[r2SCAN+rVV10] bilayer of SnSSe (Se-Sn-S from the bottom) on GaSe midway between AbbA BaC and AbbA CbA stacking, stacking listed bottom to top, anions in uppercase, layers strained to a common in-plane lattice constant (remark: not checked against measurements): energy relative to AbbA BaC stacking = 14.63 meV per unit cell, interlayer spacing between the facing atomic planes = 3.367 Å, electrostatic potential step (vacuum above minus below) = -344.1 mV